rev-vdW-DF2 run on reaction Ru(C2H5)Cp(CO)2* → Ru(C2H4)Cp(CO)2* + H* on Ru(0001) precovered with 5.0 C2H5 per nm², 1.59 nm² cell (remark: the layer rearranges into a higher form than its reference, and a lower one may exist; the search may have missed a lower arrangement of the layer) finished: C-H separation at the saddle point for the dissociating bond = 1.51 angstrom, modulus of the imaginary harmonic frequency of the transition structure on a rigid slab = 780 cm⁻¹, net charge on the adsorbate at the saddle point (Bader partitioning) = -1.17 e, ΔE_ZPE‡ for the forward reaction = -0.20 eV